DFT results

formula & symmetry & system & functional & remark & ρ(300 K) [uOhm cm] \\
\hline
CaPd$_3$Ge & P4mm, tetragonal & - & PBEsol & - & 9.0 \\
WTiSi$_4$ & P4/nmm, tetragonal & - & PBEsol & - & 33.4 \\
Ta$_2$Mo$_3$Ni & R$\bar{3}$m, rhombohedral & - & PBEsol & - & 71.3 \\
Sc$_3$Al$_4$Ge$_2$ & P$\bar{6}$2m, hexagonal & using the Y$_3$Al$_4$Ge$_2$ cell parameters & PBEsol & - & 98.7 \\
TiNb$_2$Sb & Ama2, orthorhombic & - & r2SCAN & doubtful & 133.0 \\
CaRh$_3$Ga$_2$ & P6/mmm, hexagonal & using the LaRh$_3$Ga$_2$ cell parameters & r2SCAN & - & 20.5 \\
Ta$_3$W$_4$Ru & Pmm2, orthorhombic & - & r2SCAN & - & 51.1 \\
AuPd4In & P3m1 & - & r2SCAN & - & 19.9 \\
Co3NiSi8 & Pm-3m & +3% biaxial strain in the (110) plane & PBEsol & - & 11.6 \\
CaZnGe & P6$_3$/mmc, hexagonal & using the CaZnSi cell parameters & PBEsol & doubtful & 78.6 \\
SrIrCoSi$_2$ & I$\bar{4}$m2, tetragonal & - & r2SCAN & - & 18.0 \\
TiPtPd2 & Cmcm & - & PBEsol & - & 27.3 \\
W$_2$IrCo & Pmmm, orthorhombic & - & PBEsol & - & 10.0 \\
SrNiSiN & P4/nmm, tetragonal & - & r2SCAN & - & 46.2 \\
Mg$_3$IrGa$_3$Ge$_2$ & P$\bar{6}$2m, hexagonal & - & r2SCAN & - & 22.0 \\
Zr$_6$PtPd & Pm$\bar{3}$, cubic & - & PBEsol & - & 71.9 \\